Nb on In's site in zinc-blende InP (space group F-43m) (charge +2, no free-carrier scattering, 1e20 defects/cm³) was studied in HSE06 (partly with r2SCAN force constants) + T-matrix and Boltzmann transport (remark: the same calculation in r2SCAN missed its lab check on dopants that give free carriers; the defect's scattering is probably a little low; from a small supercell, whose images affect the defect strongly), where its lattice thermal conductivity at 300 K with defect scattering from force-constant changes only equals 25.8 W m⁻¹ K⁻¹.
A C atom (bonded to H and 2 C; one of 4 alike) of intact adsorbed benzotriazole on bare NiSi(010), in the setting Pnma, whose b is the shortest axis (coverage 0.89 per nm²) was studied in r2SCAN ΔSCF on r2SCAN+rVV10 geometries (remark: not checked against measurements; the thin slab distorts; the surface is metastable, as it has a lower form), where its core-level C 1s binding-energy shift (relative to C bonded to H and 2 C in gaseous benzotriazole, 1.38 and 1.41 Å from its heavy neighbours, after adding the adsorbate-free surface's work function) equals -1.25 eV, its initial-state part of the C 1s shift (relative to C bonded to H and 2 C in gaseous benzotriazole, 1.38 and 1.41 Å from its heavy neighbours, after adding the adsorbate-free surface's work function) equals 0.66 eV and its final-state (screening) part of the C 1s shift (relative to C bonded to H and 2 C in gaseous benzotriazole, 1.38 and 1.41 Å from its heavy neighbours, after adding the adsorbate-free surface's work function) equals -1.91 eV.
Within LAK on r2SCAN geometries, a Zn atom (bonded to 4 O at 1.93 to 2.03 Å) (the higher in coupling of 2 such) in low-density a-InGaZnO₄ model with ρ = 5.24 g·cm⁻³ (defect-free, melt-quenched sample 5) (remark: such values missed their lab check; a learned potential made the glass) is found to have a ⁶⁷Zn quadrupolar coupling constant C_Q of 29.5 MHz.
the reaction Al(CH3CH(CH2)CH3)(Me-amd)* → Al(Me-amd)* + CH3CH(CH2)CH3* on Al-terminated θ-CuAl2(001) (Me-amd: N,N'-dimethylacetamidinate) was studied in optB88-vdW//rev-vdW-DF2 (remark: this method puts whole depositions too far uphill), where its energy of reaction with all species adsorbed separately equals 0.27 eV.
the RhH(PF₃)⁻ + PF₃ channel of dissociative attachment to RhH(PF₃)₂ in the gas phase was studied in r2SCAN-D4//ωB97X-D3(BJ) (remark: not checked against measurements), where its minimum energy thermochemically required for the reaction at 0 K equals 0.27 eV.
Within dielectric-dependent range-separated hybrid r2SCAN, an interstitial N atom located within the sheet of suspended monolayer WSi₂N₄ is found to have a most stable charge state for EF at midgap of -1 e, a highest thermodynamically stable charge state of 1 e and a lowest thermodynamically stable charge state of -1 e.
Within r2SCAN+SOC, BaLi₂Mg₂Si₂ (space group R-3m, no. 166) (structure optimized with r2SCAN) (remark: its Fermi surface is small, so slight doping could change this greatly; it has a gap, or nearly one, in some functional, so may be no metal) is found to have a G/A (ballistic) across (0001) of 0.0253 ×10¹⁵ S/m², a G/A (ballistic) across (10-10) of 0.0266 ×10¹⁵ S/m², a G/A (ballistic) across (11-20) of 0.0266 ×10¹⁵ S/m² and a G/A (ballistic) across (10-11) of 0.0265 ×10¹⁵ S/m².
Within r2SCAN+rVV10, a freestanding (0001)-oriented α-Al₂O₃ (corundum structure, R-3c) film 8 cation layers thick (hkl for a 4.8 × 4.8 × 13.0 Å cell, 1 O_ads (peroxo) per 20 Å² cell per side) (remark: the same calculation in HSE06 missed its lab check; the k-mesh can miss a band edge) is found to have an ionisation energy I from bulk Ev (mean of top and bottom faces) of 7.59 eV.